Calculated properties

Crystal & Symmetry & Theory & Magnetization M [Bohr magnetons per atom] \\
\hline
Ti2V2Pd & I4/mmm & r²SCAN & 0.00 \\
Y$_{3}$Mg$_{2}$Cu$_{3}$ intermetallic & P6$_{3}$/mcm, No. 193 & r²SCAN & 0.04 \\
chromium manganese indium nitride (CrMn$_{2}$InN) & P4/mmm, No. 123 & r²SCAN & 0.00 \\
GdBrCl2 & C2/m & r2SCAN+rVV10 & 0.00 \\